Computed values

MnTi3S8 [R-3m]
functional: r2SCAN+rVV10
V/N: 20 Å^3/atom

Er2PdGa3 [Cm]
functional: DFT-PBEsol
volumetric mass density: 9.53 g cm⁻³
E_compound − E_competing phases: 25 meV atom⁻¹
N(E_F): 0.45 per eV per atom

dolomite-type SrSn(BO3)2
functional: DFT-HSE06
calculated smallest direct gap: 6.29 eV

Cd3BeS4 [I-42m]
functional: DD-r2SCANH with spin-orbit coupling
DD-r2SCANH minimum direct gap minus fundamental gap: 0.00 eV

Mg2Ga2Te2S3 [P-3m1], scheme: MBD-FI, parts: layers
functional: HSE06+TS (on r2SCAN+rVV10's structures)
exfoliation energy per unit area (HSE06+TS-vdW): 20.2 meV/Å²

HoCu4Al8 [I4/mmm]
functional: r2SCAN+rVV10
bulk modulus: 117 GPa

perovskite CaMoO3
functional: DFT-HSE06
calculated smallest direct gap: 1.39 eV
volumetric mass density: 5.17 g cm⁻³
E_compound − E_competing phases: 27 meV atom⁻¹
experiment: density 5.171 g/cm³ (perovskite type, X-ray cell volume)

ErVO4 [I41/a]
functional: r2SCAN+rVV10
enthalpy of formation: -3.4 eV/atom

Zn12WMo11O48 [C2]
functional: r2SCANh
enthalpy of formation: -2.0 eV/atom

orthorhombic CaHfO3 [Pnma]
functional: a search for hops corrected in HSE06 (with a learned potential, which alone relaxed some or all structures)
HSE06 diffusion barrier for interstitial copper along the most favourable path: 0.51 eV

Rh4Ge5 [P-4c2]
functional: DFT-HSE06
calculated bandgap: 0.0 eV

In2SbSe [I41/amd]
functional: r2SCAN+rVV10
elongation of the equilibrium morphology: 1
equilibrium morphology flatness: 1.17
fractional area of the dominant set of symmetry-equivalent faces on the Wulff polyhedron: 32 %
weighted surface energy of the Wulff shape: 0.516 J m⁻²
formation energy at a particle size of 5 nm: -0.257 eV/atom
sphericity of the Wulff shape: 0.90